DFT results

Mg2Pb2SnS5 in R3m, (11-20) surface, 7.9 Å thick by r2SCAN (remark: doubtful: the cells may differ in a second way, such as a distortion that only some of them made, so their differences needn't come from the stated change) → calculated energy band gap 2.07 eV
MgScZr2 in Pmm2 by HISS → electronic density of states near the Fermi level (within about 0.2 eV) 0.545 states/eV per atom, average band velocity magnitude at EF 3.427 10⁵ m/s
LaScHfPt2 in I-4m2 by PET-OMat-S (machine-learned potential) → C44 16.14 GPa, Poisson's ratio (Hill) 0.394
Sc2Rh5P2 in P4/mmm, neutral P vacancy, 36-atom cell by PBEsol → electronic density of states near the Fermi level (within about 0.4 eV) 0.593 states/eV per atom